Simulation summary

formula & symmetry & method & remark & H$_{2}$ dissociation barrier starting from the gas-phase molecule, with energies and relaxed structures from a machine-learned interatomic potential [eV] & transition-state energy for H$_{2}$ dissociation (MLIP energies and geometries) [eV] & dissociative adsorption energy of H$_{2}$ with fragments on neighboring sites, relaxed and evaluated with a machine-learned potential [eV] \\
\hline
SrIn$_{2}$As$_{2}$ (10$\bar{1}$0) surface & P6$_{3}$/mmc, No. 194 & PET-MAD, on structures that it relaxed and DFT didn't & on (10−10), next to In & 1.23 & 1.23 & 0.34 \\